Crystal  Space group  Functional  Result
beta-GaBr₂  -  r2SCAN+rVV10 shifted to the HSE06 gap  long-wavelength refractive index 2.02; high-frequency dielectric constant 4.09; n(589 nm) 2.10; birefringence in the long-wavelength limit 0.001; birefringence value (Δn) at λ = 589 nm 0.002; V-number 19
Na₂CeAcS₄  P2/m  r2SCAN+rVV10 shifted to the HSE06 gap  long-wavelength refractive index 2.04; high-frequency dielectric constant 4.17; n(589 nm) 2.10; birefringence in the long-wavelength limit 0.096; birefringence value (Δn) at λ = 589 nm 0.107; V-number 26
Rb₂Li₄Gd₄S₉  C2/m  r2SCAN shifted to the HSE06 gap  long-wavelength refractive index 2.19; high-frequency dielectric constant 4.80; n(589 nm) 2.30; birefringence in the long-wavelength limit 0.069; birefringence value (Δn) at λ = 589 nm 0.084; V-number 15
CaIr₂O₆  P-31m  r2SCAN shifted to the HSE06 gap  long-wavelength refractive index 3.21; high-frequency dielectric constant 10.3; n(589 nm) 2.78; birefringence in the long-wavelength limit 1.583; birefringence value (Δn) at λ = 589 nm 1.293; photon energy at which the direct absorption coefficient reaches 1 μm⁻¹ 1.49 eV
Al₂TeSe₂  I4₁md  r2SCAN+rVV10 shifted to the HSE06 gap  long-wavelength refractive index 2.41; high-frequency dielectric constant 5.80; n(589 nm) 2.55; birefringence in the long-wavelength limit 0.000; birefringence value (Δn) at λ = 589 nm 0.008; V-number 13
Rb₃Ce₂PuS₆  C2/m  r2SCAN+rVV10 shifted to the HSE06 gap  long-wavelength refractive index 2.02; high-frequency dielectric constant 4.06; n(589 nm) 2.08; birefringence in the long-wavelength limit 0.130; birefringence value (Δn) at λ = 589 nm 0.162; V-number 18
C28H28CuN14  P-1  r2SCAN+rVV10 shifted to the HSE06 gap  long-wavelength refractive index 1.74; high-frequency dielectric constant 3.01; n(589 nm) 1.76; birefringence in the long-wavelength limit 0.134; birefringence value (Δn) at λ = 589 nm 0.145; V-number 36
PdAuF6  P21/c  r2SCAN shifted to the HSE06 gap  long-wavelength refractive index 2.24; high-frequency dielectric constant 5.01; n(589 nm) 2.82; birefringence in the long-wavelength limit 0.228; birefringence value (Δn) at λ = 589 nm 0.701; photon energy at which the direct absorption coefficient reaches 1 μm⁻¹ 2.30 eV